| compound | symmetry | system | method | remark | result |
|---|---|---|---|---|---|
| cubic aluminium arsenide (AlAs) | F4̄3m, No. 216 | (111)[112̄] shear superimposed on a constant hydrostatic tensile stress of 2 GPa, other stress components relaxed, stress and strain relative to the hydrostatic state | RPBE | - | shear component of the Cauchy stress at an imposed shear strain of 42% 5.97 GPa; shear component of the Cauchy stress at an imposed shear strain of 45.5% 5.83 GPa |
| cubic gold dialuminide (AuAl₂) | Fm3̄m, No. 225 | cubic fluorite, shear plane (111), shear direction [112̄], all other σ_ij = 0 | PBEsol | - | shear component of the Cauchy stress at an imposed shear strain of 1.4% 0.46 GPa; shear component of the Cauchy stress at an imposed shear strain of 3.5% 1.22 GPa; shear component of the Cauchy stress at an imposed shear strain of 7% 2.63 GPa; shear component of the Cauchy stress at an imposed shear strain of 10.5% 4.17 GPa; shear component of the Cauchy stress at an imposed shear strain of 14% 5.77 GPa; shear component of the Cauchy stress at an imposed shear strain of 17.5% 7.52 GPa |
| CoSi | P213 | B20 structure, in shear on (001) along [100], other stresses relaxed | PBEsol | - | shear component of the Cauchy stress at an imposed shear strain of 1.4% 1.82 GPa; shear component of the Cauchy stress at an imposed shear strain of 3.5% 4.53 GPa; shear component of the Cauchy stress at an imposed shear strain of 7% 8.85 GPa; shear component of the Cauchy stress at an imposed shear strain of 10.5% 12.8 GPa; shear component of the Cauchy stress at an imposed shear strain of 14% 16.0 GPa; shear component of the Cauchy stress at an imposed shear strain of 17.5% 17.8 GPa |
| cubic zirconium(IV) carbide (ZrC) | Fm3̄m, No. 225 | shear plane (001), shear direction [110], remaining stresses zero | r2SCAN | - | shear component of the Cauchy stress at an imposed shear strain of 1.4% 2.29 GPa; shear component of the Cauchy stress at an imposed shear strain of 3.5% 5.73 GPa; shear component of the Cauchy stress at an imposed shear strain of 7% 11.4 GPa; shear component of the Cauchy stress at an imposed shear strain of 10.5% 16.6 GPa; shear component of the Cauchy stress at an imposed shear strain of 14% 21.1 GPa; shear component of the Cauchy stress at an imposed shear strain of 17.5% 24.9 GPa |
| gallium monoarsenide (GaAs) | F4̄3m, No. 216 | ordered Si-for-As substitution (1 per 8 As sites), neutral Ga₈As₇Si supercell, space group F4̄3m, (111)[112̄] shear, all other stress components relaxed | RPBE | - | shear component of the Cauchy stress at an imposed shear strain of 21% 4.27 GPa; shear component of the Cauchy stress at an imposed shear strain of 24.5% 4.65 GPa; shear component of the Cauchy stress at an imposed shear strain of 28% 4.95 GPa; shear component of the Cauchy stress at an imposed shear strain of 31.5% 5.13 GPa; shear component of the Cauchy stress at an imposed shear strain of 35% 5.14 GPa; shear component of the Cauchy stress at an imposed shear strain of 38.5% 4.99 GPa |
| cubic PdCu | Pm3̄m, No. 221 | shear plane (110), shear direction [11̄1], remaining stresses zero | r2SCAN | so low a stress is rough, and there may be a later peak | shear component of the Cauchy stress at an imposed shear strain of 1.4% 0.38 GPa; shear component of the Cauchy stress at an imposed shear strain of 3.5% 0.87 GPa |
| cubic scandium trialuminide (Al₃Sc) | Pm3̄m, No. 221 | AuCu₃-type structure, shear strain on (111) in [1̄1̄2], with all other stresses allowed to relax | PBEsol | - | shear component of the Cauchy stress at an imposed shear strain of 1.4% 1.12 GPa; shear component of the Cauchy stress at an imposed shear strain of 3.5% 2.78 GPa; shear component of the Cauchy stress at an imposed shear strain of 7% 5.34 GPa; shear component of the Cauchy stress at an imposed shear strain of 10.5% 7.50 GPa; shear component of the Cauchy stress at an imposed shear strain of 14% 8.54 GPa; shear component of the Cauchy stress at an imposed shear strain of 17.5% 9.46 GPa |
| tetragonal niobium trialuminide (NbAl₃) | I4/mmm, No. 139 | D0₂₂, ideal shear in the (110)[11̄1] system, relaxed (other stresses zero) | RPBE | - | shear component of the Cauchy stress at an imposed shear strain of 21% 13.7 GPa; shear component of the Cauchy stress at an imposed shear strain of 22.5% 13.8 GPa; shear component of the Cauchy stress at an imposed shear strain of 24.5% 13.6 GPa; shear component of the Cauchy stress at an imposed shear strain of 28% 2.14 GPa |